First-principles data

Compound	Symmetry	System	Functional	Remark	Result
rhombohedral perovskite AlLaO3	-	substitutional vanadium impurity at the aluminum site, lowest formation energy configuration for each q	DFT-HSE06	rough, as the host's stress is far from linear; not checked against measurements	formation energy change ΔE_form at the VBM for defect charge +2 and a -1.5% hydrostatic change in cell volume 44 meV; formation energy change ΔE_form at the VBM for defect charge +2 and a +1.5% hydrostatic change in cell volume -42 meV; formation enthalpy change of the defect in charge state +2 with +2% equibiaxial strain in the (001) plane, Fermi energy at the valence-band edge 93 meV; change in defect formation energy at -1% strain under uniaxial stress along [100] for charge state +2, most favorable orientation, Fermi level at the VBM 161 meV; change in defect formation energy at +1% strain under uniaxial stress along [100] for charge state +2, most favorable orientation, Fermi level at the VBM 56 meV
layered hexagonal (held flat) ZnO with Mn on 16.7% of the cation sites	-	stress-free, one quasi-random Zn40Mn8O48 cell	DFT-PBEsol	not checked against measurements	a 3.438 Å; lattice constant c 4.480 Å
elementary step *AlF + *H → *Al + *HF on the Al-terminated (100) surface of NiAl	-	-	rev-vdW-DF2	this method missed its lab check; freeing the products takes more than this barrier; a much lower path may exist; probably too high; only an estimate, as no saddle converged; a reactant or product has no intact minimum	ΔE‡ from the separately adsorbed reactants 2.11 eV
NH2NH adsorbed on Ir(111) precovered with 1.9 hfac per nm²	-	1.61 nm² cell, hfac: hexafluoroacetylacetonate	optB88-vdW//rev-vdW-DF2	the same calculation in rev-vdW-DF2 missed its lab check on clean surfaces	E_f (vs. NH3(g), H2(g)) 0.11 eV
rutile GeO2	-	substitutional gallium impurity at the germanium site neighboring a substitutional aluminum impurity at the germanium site (Ga_Ge–Al_Ge), net charge 0, S = 1 spin state, roughly Cs-symmetric	DFT-HSE06	-	sum of Al atomic spin populations -0.01 electrons; sum of Ga atomic spin populations -0.01 electrons; sum of Ge atomic spin populations -0.03 electrons; sum of O atomic spin populations 2.05 electrons
CoSi2	Fm-3m	Cr on Si's site	PBEsol on r²SCAN geometries	not checked against measurements	Cr impurity formation energy, referenced to bulk Cr and bulk Si 0.87 eV
Si	-	substitutional tellurium impurity neighboring a substitutional tellurium impurity (Te_Si–Te_Si), charge +1, spin 1/2, about C3v symmetry, nucleus: Te with 3 Si at 2.56 to 2.57 Å, part of the defect, 2.56 Å from the atom with the most spin	PBEsol on HSE06 geometries	probably depends on the cell's size	N↑ − N↓ in the atom's Voronoi cell 0.030 electrons
Ag-doped Σ9 (221)[1-10] symmetric tilt grain boundary of fcc Rh	-	Γ = 1/0.87 atoms/nm²	DFT-PBEsol	only its sign in r2SCAN was checked against measurements	change in Griffith work of interfacial separation per solute atom (Rice-Wang, negative if embrittling), solute at the energetically preferred site on either fracture surface -1.14 eV
amorphous 2:1:3 indium-gallium-zinc oxide	-	In atom (with a share of the trapped electrons; neighbours O at 2.13, 2.36, 2.37 and 2.41 Å; nearest metal Zn at 3.17 Å; 2.02 Å from the defect) at an O vacancy (charge 0; the missing O was bonded to 2 In and 1 Zn; nearest metals In at 2.0 Å, Zn at 2.3 Å, In at 2.6 Å, Zn at 2.6 Å and In at 3.0 Å)	DFT-r2SCAN	not checked against measurements; a learned potential made the glass; it may ionize in a larger cell; with the core hole its sign may differ	initial-state In 1s binding energy relative to the average for indium in the defect-free film 0.32 eV; In 1s BE shift (initial state only, same atom, defective minus pristine) 0.13 eV
a shorted capacitor of polar (Pca21) HfO2 (001) between RuAl(110) electrodes	-	8 cation planes thick, CsCl-type RuAl strained to fit the film, abrupt single-domain model, polarization counted from cubic fluorite	PBEsol on r²SCAN+rVV10 geometries	not checked against measurements	electric field in the film perpendicular to the interfaces (positive in the polarisation direction) 3.6 MV/cm
amorphous 2:1:2 indium-gallium-zinc oxide	-	O atom (bonded to 3 In and 1 Zn; 3.87 Å from the defect) at interstitial H (charge -1; as a hydroxyl; nearest metals Zn at 2.6 Å, In at 2.6 Å, In at 2.9 Å, In at 2.9 Å and In at 3.0 Å)	DFT-r2SCAN	not checked against measurements; a learned potential made the glass; it may ionize in a larger cell; metals trap two of the electrons, and in HSE06 such forms are almost never as stable as charge +1; without the cell's charged background, about 0.2 eV higher per unit of positive charge; with the core hole its sign may differ	initial-state O 1s binding energy relative to the average for oxygen in the defect-free film -0.24 eV; O 1s BE shift (initial state only, same atom, defective minus pristine) -0.16 eV
the aqueous oxidation of the Ge-Si bond of GeH(OH)2-SiH3 (a cluster model of SiGe) by H2O2 with HF	-	3 further explicit waters, etchant at 1 mol/L, its parts already together, multistep oxidation	ωB97M-V/SMD//B3LYP-D4	this method missed its lab check	Gibbs energy of the fourth intermediate relative to the separated reactants (with the bond broken and nothing in its place, 25 °C) 5.5 kJ/mol; Gibbs energy of the fifth transition state relative to the separated reactants (Ge-O forms, O-O breaks and 3 H transfers, 25 °C) 73.3 kJ/mol; ΔG of the product complex vs. separated reactants (25 °C) -443.3 kJ/mol
bare Cu(111)	-	N atom (bonded to 2 C and Hf, and to Cu of the surface; one of 2 alike) of intact adsorbed Hf(NEtMe)4, coverage 0.67 per nm²	r²SCAN+rVV10	-	min. N-C bond distance 1.46 Å; length of the longest nitrogen–carbon bond 1.47 Å; d(N–Hf) 2.12 Å; N–Cu(surf) bond length 2.26 Å; Δz above the uppermost heavy atom of the adsorbate-free surface 2.5 Å
pristine Al(111)	-	C atom (bonded to 3 H and N; C-N 1.45 Å; one of 4 alike) of intact adsorbed Sn(NMe2)4, adsorbate coverage of 0.91 per nm²	RPBE ΔSCF on r²SCAN+rVV10 geometries	not checked against measurements; partly dissociated, with a bond stretched by over 18%; at best metastable, as a reacted form is lower; the hole is probably overscreened in this small cell; a charge-transfer final state, so the main line may lie higher	vacuum-referenced C 1s binding-energy shift (using the adsorbate-free surface work function) relative to C bonded to 3 H and N in gaseous Sn(NMe2)4 -1.19 eV
surface-hydroxylated α-Al2O3(0001) with bridge-bonded OH at an areal density of 15.3 nm⁻²	-	band of the umbrella of CH3 bonded to C (one mode per cell) at the reacting site after the step O-SiMe3* + ZnEt2 → O-ZnEt* + SiMe3Et (earlier: SiMe3(NMe2) binds at O-H and loses NMe2 as HNMe2), cell covering 1.4 square nanometres	r²SCAN+rVV10	not checked against measurements; the product may have lower forms	infrared band strength per cell for out-of-plane polarisation 1.0 km/mol
CaF2	Fm-3m, no. 225	hydrogen interstitial (H_i), total magnetic moment 0 μB for q = +1 and 1 μB for q = 0	HSE06 + one-dimensional multiphonon theory	one charge is never the lowest (negative U); one vibration describes it poorly; from an extrapolated curve; other routes probably dominate; such values missed their lab check badly, and real capture can be far faster	direct multiphonon-emission cross section for conduction-band electron capture at 300 K, q = +1 5.4e-22 cm²; direct multiphonon-emission cross section for conduction-band electron capture at 150 K, q = +1 1.3e-23 cm²; direct multiphonon-emission cross section for conduction-band electron capture at 450 K, q = +1 2.5e-20 cm²; electron capture coefficient Cn at 300 K by direct multiphonon capture, initial charge state +1 8.6e-15 cm³/s; apparent activation energy for thermally activated electron capture, from σn(T) near 300 K, capture at charge +1 0.23 eV